{"formula": "MoYRa2O6", "sg": "Fm-3m", "case": "(001) plane strained biaxially by +1.5%", "xc": "r2SCAN+rVV10", "average volume per atom [A^3/atom]": 15.4}